Calculated properties

Q: What does harmonic transition-state theory on RPBE//rev-vdW-DF2 give for the surface reaction N2H4(ads) → 2 NH2(ads) on Rh(211) with 1.7 EtCp per nm² coadsorbed (1.78 nm² cell)?
A: The log10(k_f/s⁻¹) at 200 °C is 12.3, the log10(k_f/s⁻¹) at 300 °C is 12.5, the log10(k_f/s⁻¹) at 400 °C is 12.6 and the log10(k_rev/s⁻¹) at 300 °C, per site at unit coverages is -8.4.

Task: estimate the harmonic transition-state theory on RPBE//rev-vdW-DF2 result for *C2H2 → *CHC + *H over Ir(100).
Answer: log10(k_f/s⁻¹) at 200 °C 4.1, log10(k_f/s⁻¹) at 300 °C 5.7, log10(k_f/s⁻¹) at 400 °C 6.9, log10(k_rev/s⁻¹) at 300 °C, per site at unit coverages 6.6 and log10 of the probability of reaction per surface impingement from the gas at 300 °C 0.0

Task: estimate the harmonic transition-state theory on RPBE//rev-vdW-DF2 result for acac loss from adsorbed Ru(acac)2(CO)2, giving Ru(acac)(CO)2* and acac*, over Ru(10-15) at a precoverage of 10.6 B atoms per nm² (1.69 nm² cell, acac: acetylacetonate) (remark: the surface itself rearranges; the barrier may be too high, as the path starts above the reactants' lowest state; the search may have missed a lower arrangement of the layer; DFT didn't follow the whole path; may be too fast, as any rise to the separated fragments isn't counted).
Answer: log10(k_f/s⁻¹) at 200 °C 2.3, log10(k_f/s⁻¹) at 300 °C 4.0 and log10(k_f/s⁻¹) at 400 °C 5.2

Task: estimate the harmonic transition-state theory on RPBE//rev-vdW-DF2 result for the surface step MoCl5* + Si* → MoCl4* + SiCl* on an Mo(321) slab carrying 5.4 preadsorbed Si atoms per nm² (1.11 nm² cell) (remark: an adsorbed state may be short-lived; it may split as it lands; a lower minimum lies just before the saddle; may be too fast, as any rise to the separated fragments isn't counted).
Answer: log10 of the forward rate coefficient in s⁻¹ per surface site at 200 °C, for unit coverages of the reactants 12.5, log10 of the forward rate coefficient in s⁻¹ per surface site at 300 °C, for unit coverages of the reactants 12.4 and log10 of the forward rate coefficient in s⁻¹ per surface site at 400 °C, for unit coverages of the reactants 12.4